DFT results

a mean-field microkinetic model on optB88-vdW//rev-vdW-DF2 (worse than guessing on published processes) predicts that thermal ALD of MoSi₂ on Si-terminated tetragonal MoSi₂(112) using Mo(CO)₆, SiH₄ and H₂ in sequence (doses: 10 Pa for 2 s then 100 Pa for 10 s then 100 Pa for 10 s, with 5 s purges) (remark: this model missed its lab check; the model has no sink for the precursor's carbon, so any that stays limits growth; saturation is unsure, as dense layers rebuild the surface; no growth of MoSi2; that may be false, as this functional puts deposition too far uphill; not yet steady) has a net Mo loading per cycle at T = 300 °C of 0.017 atoms/nm² and a net Si loading per cycle at T = 300 °C of 0.035 atoms/nm².
PBE0-D3(BJ) predicts that gaseous Sn(NMe2)3(OH) has an electric dipole moment of 1.36 D, a highest occupied molecular orbital (HOMO) energy of -5.89 eV, a theoretical E$_{LUMO}$ − E$_{HOMO}$ of 5.29 eV, a ZPE of 677.6 kJ mol⁻¹, an absolute entropy at 298 K (standard state) of 566 J/(mol K) and a strongest IR band position (harmonic) of 2960 cm-1.
optB88-vdW//rev-vdW-DF2 predicts that PH$_{3}$* -> PH$_{2}$* + H* on δ-Ni$_{2}$Si(100) with Ni termination, in the b < a < c setting (remark: the same calculation in rev-vdW-DF2 missed its lab check) has an activation barrier relative to the adsorbed reactant of 0.23 eV and an E$_{a}$,app (from the gas-phase reactant) of -1.28 eV.
r2SCAN predicts that a Rh substitutional on Si in zinc-blende SiGe [F$\bar{4}$3m] (chemically ordered alloy, defect charge +1) (remark: such values missed their lab check; one k-point can split like atoms by about 0.3 eV) has a ΔE$_{B}$(Ge 2p) relative to the perfect crystal (initial state, mean of 4 atoms 2.4 Å from the defect centre) of 0.31 eV.
r²SCAN-D4//ωB97X-D3(BJ) gives the gas-phase dissociative electron attachment e⁻ + PCl2(OSiMe3) → PCl(OSiMe3)⁻ + Cl (remark: not checked against measurements) an E$_{th}$ (thermochemical, 0 K) of 2.63 eV.
a collision-limit estimate on ωB97M-V//PBE0-D3(BJ) predicts that the gas-phase reaction ZnH(SH) → ZnH + SH (remark: not checked against measurements) has a log10 of the upper-bound first-order rate constant (s⁻¹) in the high-pressure limit at 200 °C of -23.3, a log10 of the upper-bound first-order rate constant (s⁻¹) in the high-pressure limit at 300 °C of -16.3 and a log10 of the upper-bound first-order rate constant (s⁻¹) in the high-pressure limit at 400 °C of -11.5.
HSE06 on r²SCAN geometries gives ZnO:Lu (P63mc, [Lu] = 2.6×10²¹ cm⁻³, 6.25% of Zn sites) (neutral dopants in a periodic supercell, undoped r2SCAN lattice parameters, without SOC) (remark: this method missed its lab check) a theoretical doped-minus-undoped band gap difference using the host-like band edges of -0.236 eV.
PBEsol gives interstitial H in InGaZnO4 [P2/m] (with its cations ordered, in the lowest form on its migration path) (remark: a rival form or path lies close; not checked against measurements) a V$_{rel}$ (q = +1, E$_{F}$ = VBM) of 5.9 Å^3 and a relaxation volume in charge state +1 with the Fermi level at the conduction band minimum of 9.3 Å^3.